{"compound": "gas-phase dissociation GaMe2Cl → GaMe2 + Cl", "method": "ωB97M-V//ωB97X-D3(BJ)", "remark": "not checked against measurements", "bond dissociation energy at 0 K [eV]": 4.72}
{"compound": "Ru(CO)4(OH2)(g) dissociating to Ru(CO)4(g) and H2O(g)", "method": "PBE0-D3(BJ)//ωB97X-D3(BJ)", "remark": "not checked against measurements", "bond dissociation energy at 0 K [eV]": 0.27}
{"compound": "gas-phase dissociation SnCl2(SMe2) → SnCl(SMe2) + Cl", "method": "r2SCAN-D4//ωB97X-D3(BJ)", "remark": "not checked against measurements", "bond dissociation energy at 0 K [eV]": 4.04}
{"compound": "gas-phase dissociation Zr(MeCp)Me(OMe) → Zr(MeCp)Me + OCH3", "method": "r2SCAN-D4//ωB97X-D3(BJ)", "remark": "not checked against measurements", "bond dissociation energy at 0 K [eV]": 4.90}
{"compound": "gas-phase dissociation Mo(NtBu)Cl2 → Mo(NtBu)Cl + Cl", "method": "ωB97M-V//ωB97X-D3(BJ)", "remark": "not checked against measurements", "bond dissociation energy at 0 K [eV]": 4.24}
{"compound": "gas-phase dissociation IrCp(cod) → IrCp + cod", "system": "cod: 1,5-cyclooctadiene", "method": "PBE0-D3(BJ)//ωB97X-D3(BJ)", "remark": "not checked against measurements", "bond dissociation energy at 0 K [eV]": 5.32}
{"compound": "gas-phase dissociation GaMe3(OH2) → GaMe3 + H2O", "method": "PBE0-D3(BJ)//ωB97X-D3(BJ)", "remark": "not checked against measurements", "bond dissociation energy at 0 K [eV]": 0.36}
{"compound": "gas-phase dissociation Si(OH)(OtBu) → Si(OH) + OtBu", "method": "r2SCAN-D4//ωB97X-D3(BJ)", "remark": "not checked against measurements", "bond dissociation energy at 0 K [eV]": 4.62}
{"compound": "gas-phase dissociation InH3(py) → InH3 + pyridine", "system": "py: pyridine", "method": "ωB97M-V//ωB97X-D3(BJ)", "remark": "not checked against measurements", "bond dissociation energy at 0 K [eV]": 0.80}
{"compound": "NbF4(NCO) → NbF3(NCO) + F (gas phase)", "method": "r2SCAN-D4//ωB97X-D3(BJ)", "remark": "not checked against measurements", "bond dissociation energy at 0 K [eV]": 5.41}
{"compound": "MnCl(CO)3 → Mn(CO)3 + Cl (gas phase)", "method": "B2GP-PLYP-D3(BJ)//ωB97X-D3(BJ)", "remark": "not checked against measurements; spin-contaminated", "bond dissociation energy at 0 K [eV]": 4.95}
{"compound": "TiCl2(NH2)2 → TiCl(NH2)2 + Cl (gas phase)", "method": "CCSD(T)//ωB97X-D3(BJ)", "remark": "not checked against measurements; some of this molecule's thresholds have a large triples correction", "bond dissociation energy at 0 K [eV]": 4.36}
{"compound": "MoF → Mo + F (gas phase)", "method": "ωB97M-V//ωB97X-D3(BJ)", "remark": "not checked against measurements", "bond dissociation energy at 0 K [eV]": 4.86}
{"compound": "MnBr(CO)5(g) dissociating to MnBr(CO)4(g) and CO(g)", "method": "B2GP-PLYP-D3(BJ)//ωB97X-D3(BJ)", "remark": "not checked against measurements", "bond dissociation energy at 0 K [eV]": 1.40}
{"compound": "the gas-phase dissociation SiH3(tBu) → SiH2(tBu) + H", "method": "PBE0-D3(BJ)//ωB97X-D3(BJ)", "remark": "not checked against measurements", "bond dissociation energy at 0 K [eV]": 3.73}
{"compound": "AlOF → AlF + O (gas phase)", "method": "ωB97M-V//ωB97X-D3(BJ)", "remark": "not checked against measurements", "bond dissociation energy at 0 K [eV]": 3.97}
{"compound": "the gas-phase dissociation HfF(NMe2) → Hf(NMe2) + F", "method": "CCSD(T)//ωB97X-D3(BJ)", "remark": "not checked against measurements", "bond dissociation energy at 0 K [eV]": 6.91}
{"compound": "gas-phase dissociation In(C5Me5) → In + C5Me5", "method": "PBE0-D3(BJ)//ωB97X-D3(BJ)", "remark": "not checked against measurements", "bond dissociation energy at 0 K [eV]": 2.75}
{"compound": "gas-phase dissociation MoO2(acac) → MoO2 + acac", "system": "acac: acetylacetonato", "method": "r2SCAN-D4//ωB97X-D3(BJ)", "remark": "not checked against measurements", "bond dissociation energy at 0 K [eV]": 5.16}
{"compound": "SiH(NH2)2 → Si(NH2)2 + H (gas phase)", "method": "PBE0-D3(BJ)//ωB97X-D3(BJ)", "remark": "not checked against measurements", "bond dissociation energy at 0 K [eV]": 1.77}
{"compound": "the gas-phase dissociation GeMe2(NH2)2 → GeMe(NH2)2 + CH3", "method": "CCSD(T)//ωB97X-D3(BJ)", "remark": "not checked against measurements", "bond dissociation energy at 0 K [eV]": 3.39}
{"compound": "ZnHBr → ZnH + Br (gas phase)", "method": "B2GP-PLYP-D3(BJ)//ωB97X-D3(BJ)", "remark": "not checked against measurements", "bond dissociation energy at 0 K [eV]": 4.03}
{"compound": "gas-phase dissociation SiCl2(OiPr) → SiCl2 + OiPr", "method": "PBE0-D3(BJ)//ωB97X-D3(BJ)", "remark": "not checked against measurements", "bond dissociation energy at 0 K [eV]": 3.11}
{"compound": "the gas-phase dissociation IrCl3(NH2) → IrCl2(NH2) + Cl", "method": "r2SCAN-D4//ωB97X-D3(BJ)", "remark": "not checked against measurements", "bond dissociation energy at 0 K [eV]": 2.72}